Calculated properties

formula; space group; system; theory; remark; result
tungsten oxide WO3; P21/c; palladium-on-tungsten substitution (Pd_{W}); r2SCAN with HSE06 band edges; -; "ZPL energy for electron capture by the +1 charge state 1.74 eV; reorganization energy for electron capture by the q = +1 defect 1.01 eV; ⟨ħω⟩ (e⁻ capture, initial q = +1) 90 meV; classical electron capture barrier ΔE_b (initial charge +1) 0.13 eV"
wurtzite CdS; -; gold-on-cadmium substitution (Au_{Cd}); HSE06; a lower state may be missing; "ZPL energy for electron capture by the 0 charge state 1.31 eV; reorganization energy for electron capture by the q = 0 defect 0.38 eV; ⟨ħω⟩ (e⁻ capture, initial q = 0) 26 meV; classical electron capture barrier ΔE_b (initial charge 0) 0.56 eV; peak emission energy E_em for electron capture at charge 0 (if radiative) 0.93 eV; emission linewidth at room temperature for electron capture by the 0 charge state 0.35 eV"
magnesium zinc oxide MgZnO2; Pmc21; sodium-on-magnesium substitution (Na_{Mg}), ordered alloy; DD-RSH-CAM; this method missed its lab check on levels; "ZPL energy for electron capture by the 0 charge state 3.45 eV; reorganization energy for electron capture by the q = 0 defect 1.23 eV; ⟨ħω⟩ (e⁻ capture, initial q = 0) 49 meV; lower bound to the Huang-Rhys S factor for electron capture at a centre in charge state 0 24.9; classical electron capture barrier ΔE_b (initial charge 0) 1.01 eV; peak emission energy E_em for electron capture at charge 0 (if radiative) 2.23 eV"
monoclinic As2Se3; P21/c; interstitial Mn; r2SCAN+rVV10 with HSE06 band edges; a lower state may be missing; "E_ZPL (hole capture, initial charge 0) 1.22 eV; lattice relaxation energy for hole capture by the 0 charge state 1.03 eV"
B3 aluminum antimonide; -; Bi incorporated on the Al sublattice; r2SCAN+rVV10 with HSE06 band edges; -; ZPL energy for electron capture by the +1 charge state 1.03 eV
ferroelectric LiTaO3; R3c; Ni on Li's site; HSE06; "a charge may not be stable; this method missed its lab check on levels"; "ZPL energy for electron capture by the +2 charge state 4.20 eV; reorganization energy for electron capture by the q = +2 defect 1.42 eV; ⟨ħω⟩ (e⁻ capture, initial q = +2) 71 meV; lower bound to the Huang-Rhys S factor for electron capture at a centre in charge state +2 19.9; classical electron capture barrier ΔE_b (initial charge +2) 1.35 eV; peak emission energy E_em for electron capture at charge +2 (if radiative) 2.77 eV"
Al4Sb3As; P-43m; P on Al's site, an ordered alloy; HSE06; -; "ZPL energy for electron capture by the +1 charge state 0.78 eV; reorganization energy for electron capture by the q = +1 defect 0.19 eV; ⟨ħω⟩ (e⁻ capture, initial q = +1) 23 meV; lower bound to the Huang-Rhys S factor for electron capture at a centre in charge state +1 8.0; classical electron capture barrier ΔE_b (initial charge +1) 0.48 eV; peak emission energy E_em for electron capture at charge +1 (if radiative) 0.60 eV"
Ge4Se3S; P-1; silicon-on-sulfur substitution (Si_{S}), ordered alloy; DD-RSH-CAM; "may be too deep; a charge may not be stable"; "ZPL energy for electron capture by the -1 charge state 0.80 eV; reorganization energy for electron capture by the q = -1 defect 0.15 eV; ⟨ħω⟩ (e⁻ capture, initial q = -1) 23 meV; lower bound to the Huang-Rhys S factor for electron capture at a centre in charge state -1 6.8; classical electron capture barrier ΔE_b (initial charge -1) 0.69 eV; peak emission energy E_em for electron capture at charge -1 (if radiative) 0.65 eV"
cubic La2O3; -; silver-on-lanthanum substitution (Ag_{La}), Wyckoff position 24d, coordinated by 6 O at an average distance of 2.45 Å; r2SCAN with HSE06 band edges; a charge may not be stable; "ZPL energy for electron capture by the -1 charge state 3.02 eV; reorganization energy for electron capture by the q = -1 defect 1.26 eV; ⟨ħω⟩ (e⁻ capture, initial q = -1) 48 meV; lower bound to the Huang-Rhys S factor for electron capture at a centre in charge state -1 26.1; classical electron capture barrier ΔE_b (initial charge -1) 0.62 eV; emission linewidth at room temperature for electron capture by the -1 charge state 0.68 eV"
stibnite Sb2S3; Pnma; Mo on Sb's site, on the 4c site with 5 S neighbours at a mean 2.70 Å; r2SCAN+rVV10 with HSE06 band edges; a charge may not be stable; "ZPL energy for electron capture by the +1 charge state 1.08 eV; reorganization energy for electron capture by the q = +1 defect 0.28 eV; ⟨ħω⟩ (e⁻ capture, initial q = +1) 27 meV; lower bound to the Huang-Rhys S factor for electron capture at a centre in charge state +1 10.5; classical electron capture barrier ΔE_b (initial charge +1) 0.57 eV; emission linewidth at room temperature for electron capture by the +1 charge state 0.30 eV"
gallium aluminum arsenide Ga7AlAs8; F-43m; platinum-on-gallium substitution (Pt_{Ga}), ordered-alloy cell, site 4a, As coordination number 4, mean interatomic distance to these As atoms 2.46 Å; HSE06; -; "E_ZPL (hole capture, initial charge -1) 0.78 eV; lattice relaxation energy for hole capture by the -1 charge state 0.11 eV; average vibrational quantum for hole capture by a center of charge -1 24 meV; S (Huang–Rhys, lower bound) for h⁺ capture at q = -1 4.5; classical hole capture barrier from the configuration coordinate diagram (initial charge -1) 1.06 eV; peak photon energy emitted if hole capture by the -1 charge state is radiative 0.67 eV"
3R-MoS2; -; iridium-on-molybdenum substitution (Ir_{Mo}); HSE06; -; "E_ZPL (hole capture, initial charge -1) 0.81 eV; lattice relaxation energy for hole capture by the -1 charge state 0.34 eV; average vibrational quantum for hole capture by a center of charge -1 15 meV; classical hole capture barrier from the configuration coordinate diagram (initial charge -1) 0.17 eV; peak photon energy emitted if hole capture by the -1 charge state is radiative 0.47 eV; emission FWHM at room temperature for hole capture in charge state -1 0.32 eV"
C-type Sc2O3; -; tantalum-on-scandium substitution (Ta_{Sc}), Wyckoff position 24d, coordinated by 6 O at an average distance of 2.12 Å; DD-RSH-CAM; -; "E_ZPL (hole capture, initial charge +1) 5.46 eV; lattice relaxation energy for hole capture by the +1 charge state 1.19 eV; average vibrational quantum for hole capture by a center of charge +1 83 meV; S (Huang–Rhys, lower bound) for h⁺ capture at q = +1 14.3; classical hole capture barrier from the configuration coordinate diagram (initial charge +1) 3.84 eV; peak photon energy emitted if hole capture by the +1 charge state is radiative 4.27 eV"
yttrium aluminum garnet (Y3Al5O12); -; rhenium-on-aluminum substitution (Re_{Al}), 16a site, CN = 6 (O), d_avg = 1.92 Å; r2SCAN with HSE06 band edges; -; "ZPL energy for electron capture by the +2 charge state 4.05 eV; reorganization energy for electron capture by the q = +2 defect 0.96 eV; ⟨ħω⟩ (e⁻ capture, initial q = +2) 89 meV; lower bound to the Huang-Rhys S factor for electron capture at a centre in charge state +2 10.7; classical electron capture barrier ΔE_b (initial charge +2) 2.50 eV; emission linewidth at room temperature for electron capture by the +2 charge state 0.71 eV"
Zn4SeS3; P-43m; nitrogen in an interstitial position (N_{i}), ordered alloy; r2SCAN with HSE06 band edges; a lower state may be missing; "ZPL energy for electron capture by the +1 charge state 2.02 eV; reorganization energy for electron capture by the q = +1 defect 0.54 eV; ⟨ħω⟩ (e⁻ capture, initial q = +1) 64 meV; classical electron capture barrier ΔE_b (initial charge +1) 1.03 eV; emission linewidth at room temperature for electron capture by the +1 charge state 0.47 eV"
magnesium zinc selenide MgZn7Se8; F-43m; tantalum-on-magnesium substitution (Ta_{Mg}), ordered alloy; DD-RSH-CAM; -; "ZPL energy for electron capture by the +2 charge state 2.00 eV; reorganization energy for electron capture by the q = +2 defect 0.28 eV; ⟨ħω⟩ (e⁻ capture, initial q = +2) 25 meV; lower bound to the Huang-Rhys S factor for electron capture at a centre in charge state +2 11.2; classical electron capture barrier ΔE_b (initial charge +2) 2.66 eV; peak emission energy E_em for electron capture at charge +2 (if radiative) 1.72 eV"
trigonal Te; P3121; molybdenum in an interstitial position (Mo_{i}); DD-RSH-CAM; "an unsure finite-size correction; a lower state may be missing; a charge may not be stable; this method missed its lab check on levels"; "ZPL energy for electron capture by the +2 charge state 0.26 eV; peak emission energy E_em for electron capture at charge +2 (if radiative) 0.19 eV"
rhombohedral BaTiO3; R3m; niobium-on-barium substitution (Nb_{Ba}); r2SCAN with HSE06 band edges; -; "E_ZPL (hole capture, initial charge +2) 2.47 eV; lattice relaxation energy for hole capture by the +2 charge state 0.93 eV; average vibrational quantum for hole capture by a center of charge +2 67 meV; S (Huang–Rhys, lower bound) for h⁺ capture at q = +2 13.8; classical hole capture barrier from the configuration coordinate diagram (initial charge +2) 0.64 eV; emission FWHM at room temperature for hole capture in charge state +2 0.63 eV"
magnesium zinc selenide MgZnSe2; P-4m2; gold-on-magnesium substitution (Au_{Mg}), ordered alloy; HSE06; a lower state may be missing; "ZPL energy for electron capture by the 0 charge state 1.84 eV; reorganization energy for electron capture by the q = 0 defect 0.26 eV; ⟨ħω⟩ (e⁻ capture, initial q = 0) 28 meV; lower bound to the Huang-Rhys S factor for electron capture at a centre in charge state 0 9.4; classical electron capture barrier ΔE_b (initial charge 0) 2.40 eV; peak emission energy E_em for electron capture at charge 0 (if radiative) 1.58 eV"
cubic ZnS; -; bismuth-on-zinc substitution (Bi_{Zn}); HSE06; -; "E_ZPL (hole capture, initial charge 0) 2.45 eV; lattice relaxation energy for hole capture by the 0 charge state 0.66 eV; average vibrational quantum for hole capture by a center of charge 0 23 meV; S (Huang–Rhys, lower bound) for h⁺ capture at q = 0 28.3; classical hole capture barrier from the configuration coordinate diagram (initial charge 0) 1.21 eV; peak photon energy emitted if hole capture by the 0 charge state is radiative 1.79 eV"
gallium aluminum phosphide GaAl3P4; P-43m; potassium-on-aluminum substitution (K_{Al}), ordered alloy; r2SCAN with HSE06 band edges + a polaron self-interaction correction; a charge may not be stable; "ZPL energy for electron capture by the -1 charge state 0.70 eV; reorganization energy for electron capture by the q = -1 defect 0.21 eV; ⟨ħω⟩ (e⁻ capture, initial q = -1) 40 meV; lower bound to the Huang-Rhys S factor for electron capture at a centre in charge state -1 5.3; classical electron capture barrier ΔE_b (initial charge -1) 0.28 eV; emission linewidth at room temperature for electron capture by the -1 charge state 0.27 eV"
B-Nb2O5; -; rhodium-on-niobium substitution (Rh_{Nb}); HSE06; a charge may not be stable; "ZPL energy for electron capture by the -1 charge state 2.23 eV; reorganization energy for electron capture by the q = -1 defect 0.95 eV; ⟨ħω⟩ (e⁻ capture, initial q = -1) 79 meV; lower bound to the Huang-Rhys S factor for electron capture at a centre in charge state -1 12.0; classical electron capture barrier ΔE_b (initial charge -1) 0.43 eV; peak emission energy E_em for electron capture at charge -1 (if radiative) 1.28 eV"
indium aluminum phosphide InAl3P4; P-43m; copper-on-indium substitution (Cu_{In}), ordered alloy; DD-RSH-CAM; this method missed its lab check on levels; "E_ZPL (hole capture, initial charge -2) 1.86 eV; lattice relaxation energy for hole capture by the -2 charge state 0.17 eV; average vibrational quantum for hole capture by a center of charge -2 39 meV; S (Huang–Rhys, lower bound) for h⁺ capture at q = -2 4.4; classical hole capture barrier from the configuration coordinate diagram (initial charge -2) 4.16 eV; peak photon energy emitted if hole capture by the -2 charge state is radiative 1.69 eV"